Simulation summary

## Y$_{7}$ScO$_{12}$ (#15), Y vacancy hopping, ion charge: 3, path: the easiest
HSE06 on a learned potential's paths results
migration barrier via the ion's own sites only: 2.55 eV